[r2SCAN ΔSCF on r2SCAN+rVV10 geometries] HfO₂(1̄11) (monoclinic, hydroxylated, 2.3 terminal OH nm⁻² + 2.3 bridging OH nm⁻²), surface Hf atom (bonded to 7 O; 1.8 Å below the adsorbate-free surface's top heavy atom) beside intact adsorbed NbCl5, at a coverage of 0.76/nm² (remark: its lab check passed, but had no case like this; a bond of the surface opens; less sure for a transition metal in a compound): XPS chemical shift of Hf 4f7/2 from the substrate component = 0.17 eV, initial-state contribution to the substrate-referenced hafnium 4f7/2 binding-energy shift = 0.09 eV, relaxation contribution to the Hf 4f7/2 chemical shift with respect to the substrate peak = 0.08 eV